PBEsol+D3(BJ) gives SrAlAgSn2 (I-4m2) a volume of 24.0 Å³/atom.
MS0 gives NbAuAl2 (P4/mmm) a volume of 16.1 Å³/atom.
GAM predicts that CuCdGaTe3 (Cm) has a volume of 32.9 Å³/atom.
DFT-PBEsol gives ScTi5 (P-62m) a volume of 17.6 Å³/atom.